First-principles data

We ran r²SCAN on NaSc2AsTe2 (#164) (nonmagnetic calculation) and found that its D_calc is 4.76 g/cc, its E_coh per atom is 4.20 eV atom⁻¹ and its total DOS at the Fermi energy is 0.031 per eV per atom. We ran r²SCAN on Ba2Sc2O5 (#46) and found that its mean atomic volume is 16.3 Å³/atom. We ran Boltzmann equation in r2SCAN+D4 on ZrGeTe4 (#36) and found that its wave-like tunneling fraction of the lattice thermal conductivity at 300 K from the Boltzmann transport equation with r2SCAN is 1.45 %, its average lattice thermal conductivity at 300 K from the Boltzmann transport equation with r2SCAN is 3.70 W/(m K), its mode-averaged phonon linewidth normalized by frequency at 300 K in r2SCAN with van der Waals corrections is 1.4 %, its smallest principal value of the lattice thermal conductivity tensor at 300 K from r²SCAN with van der Waals interactions is 0.828 W/(m K) and its anisotropy factor κ_lat(max)/κ_lat(min) at T = 300 K from the BTE with the r2SCAN meta-GGA is 9.20. We ran r2SCAN+rVV10 on TlLuTe2 (#166) and found that its magnetic moment per atom is 0.00 μB/atom. When Au4Mo5O17 (#2) (nonmagnetic calculation) is calculated with HSE06, the theoretical energy band gap is 2.30 eV. We ran r²SCAN on zirconium (#225) and found that its D_calc is 6.49 g/cc, its signed distance to the hull of all other phases (positive above) is 70 meV atom⁻¹, its E_coh per atom is 5.61 eV atom⁻¹ and its total DOS at the Fermi energy is 1.43 per eV per atom. Experiment gives Zr (P63/mmc) a density of 6.53 g/cm³ and a cohesive energy of 6.31 eV per atom (heat of atomization). When the (111) face of dirubidium pentafluoroaluminate (#123) is calculated with r²SCAN, the specific surface energy is 0.34 J/m^2. When Li4Ta3TeO12 (#1) is calculated with r²SCAN, the magnetic moment per atom is 0.00 μB/atom.